{"compound": "monoclinic CoNaS2", "space_group": "C2/c, #15", "method": "r2SCAN", "remark": "the magnetic order is undecided", "maximum atomic magnetic moment μ_max [μB]": 2.07, "saturation magnetic polarisation Js [T]": 0.00, "energy by which FM order is favored over the best competing order [meV per magnetic atom]": -111}
{"compound": "cubic ULuBa2O6", "space_group": "Fm-3m, #225", "method": "PBE", "maximum atomic magnetic moment μ_max [μB]": 0.84, "saturation magnetic polarisation Js [T]": 0.07, "energy by which FM order is favored over the best competing order [meV per magnetic atom]": 0.0}
{"compound": "monoclinic Pd2Mn3O8", "space_group": "C2/m, #12", "method": "PBE", "maximum atomic magnetic moment μ_max [μB]": 2.33, "saturation magnetic polarisation Js [T]": 0.00, "energy by which FM order is favored over the best competing order [meV per magnetic atom]": -74}
{"compound": "orthorhombic Mn2Li4P3", "space_group": "C222, #21", "method": "r2SCAN", "maximum atomic magnetic moment μ_max [μB]": 3.76}
{"compound": "rhombohedral MnLi3F7", "space_group": "R3m, #160", "method": "r2SCAN+U", "remark": "the magnetic order is undecided", "maximum atomic magnetic moment μ_max [μB]": 2.48, "saturation magnetic polarisation Js [T]": 0.00, "energy by which FM order is favored over the best competing order [meV per magnetic atom]": 0.0}
{"compound": "CaFe2PdO6", "space_group": "C2/c", "method": "r2SCAN", "maximum atomic magnetic moment μ_max [μB]": 3.41, "saturation magnetic polarisation Js [T]": 0.00, "energy by which FM order is favored over the best competing order [meV per magnetic atom]": -325}
{"compound": "triclinic WGaGdO6", "space_group": "P-1, #2", "method": "r2SCAN", "maximum atomic magnetic moment μ_max [μB]": 6.86, "saturation magnetic polarisation Js [T]": 0.00, "energy by which FM order is favored over the best competing order [meV per magnetic atom]": -1.3}
{"compound": "orthorhombic CrBaRbO4", "space_group": "Ama2, #40", "method": "r2SCAN+U", "maximum atomic magnetic moment μ_max [μB]": 0.78, "saturation magnetic polarisation Js [T]": 0.09, "energy by which FM order is favored over the best competing order [meV per magnetic atom]": 1}